DFT results

* Al3PtMoTi (#38): DFT-HSE06 bulk modulus 170 GPa
* Mg2LaBiO6 (R-3): DFT-PBEsol bulk modulus 126 GPa
* Mg8SeSTe6 (#6): DFT-PBEsol bulk modulus 40 GPa
* Ag5ScSi (#123): MACE-MPA-0 (machine-learned potential) bulk modulus 75 GPa